crystal, symmetry, system, method, result
Hf3Pd2Al3, P-62m, -1% uniaxial strain along [1-100], PBEsol, density of states N(E) averaged over approximately E_F ± 0.2 eV 0.560 states/eV per atom; strain energy 0.690 meV per atom; σ_uniaxial (tensile > 0) -0.946 GPa
Ni2W2Si3Ge, P4mm, +3% shear strain between [100] and [001], optB88-vdW, density of states N(E) averaged over approximately E_F ± 0.2 eV 0.748 states/eV per atom
YV2Ru3, P4/mmm, at 6 GPa, LDA, density of states N(E) averaged over approximately E_F ± 0.2 eV 0.868 states/eV per atom
orthorhombic MoCu, #51, constrained to the MoIr lattice, r2SCAN+SOC, density of states N(E) averaged over approximately E_F ± 0.2 eV 0.710 states/eV per atom; ⟨v_F⟩ 3.945 10⁵ m/s
tetragonal Nb5Ir4Pd, #123, -, PBEsol, density of states N(E) averaged over approximately E_F ± 0.2 eV 0.812 states/eV per atom
Ru4Cu, I4/m, -, LDA, density of states N(E) averaged over approximately E_F ± 0.2 eV 1.282 states/eV per atom
rhombohedral Co3Ni4, #146, under +4.5% shear between [1-100] and [0001], WC, density of states N(E) averaged over approximately E_F ± 0.2 eV 1.120 states/eV per atom; spin polarization near the Fermi level -71.69 %; highest spin magnetic moment among all atomic sites 1.647 Bohr magnetons
rutile RuO2, -, -2% biaxial strain parallel to (001), r2SCAN, density of states N(E) averaged over approximately E_F ± 0.2 eV 0.476 states/eV per atom; strain energy 12.44 meV per atom; average in-plane stress (tensile positive) -9.614 GPa